Crystal	Space group	Method	Remark	Enthalpy of mixing ΔH_mix from the P2/m end members SrHfZn₄Sb₄ and SrHfCd₄Sb₄ [meV/atom]
Cd₂Zn₂HfSrSb₄	#10	PBEsol	doubtful: the cell and its end members may not have kept one structure	4.517